First-principles data

formula  symmetry  case  functional  remark  result
HfZr2TaS8  C2/m  Bi substituting for S (site 3 of 4), 1 in 16  r2SCAN+D3(BJ)  -  lattice parameter along the a axis 24.91 Å; lattice constant b 3.563 Å; c lattice constant 6.193 Å; average nearest-neighbor distance at the 3-coordinate dopant site 3.025 Å; ΔV/V (per-atom volumes) 2.437 %
NiCr2S4  Fd-3m  neutral missing S atom, 28-atom cell  GGA-PBEsol  doubtful  mean radial shift ⟨Δr⟩ of the defect's first neighbours (negative if inward) 0.231 Å; maximum host-atom displacement Δr_max 0.325 Å
TaRuRhGe  I-4m2  (100) face, 8.0 Å film  HSE12s+SOC  -  workfunction 4.62 eV
SrCaGe4O10  P1  -  TASK  -  median energy of optical transitions 12.31 eV
VNb2TaO8  Imm2  -  HSE  not the ground state  maximum local spin moment 2.137 Bohr magnetons
Mg8Au3Sn2  Cmmm  (010) surface, 20.5 Å film  optB88-vdW  doubtful: it includes the strain energy of another functional's geometry  surface energy γ 0.76 J m-2
EuHg  Pm-3m  (110) face, 10.7 Å film  r²SCAN  -  spin polarization ratio near the Fermi energy 27.56 %; maximum local spin moment 7.023 Bohr magnetons
CsCl-type FeAl  -  substitutional Hg impurity at the Al site, 25% Hg  AM05  doubtful: the result may owe much to the strain of another method's geometry  DOS near EF (about ±0.4 eV) 1.308 states/eV per atom; spin polarization ratio near the Fermi energy -52.13 %; M_tot per cell 5.993 Bohr magnetons; maximum local spin moment 1.618 Bohr magnetons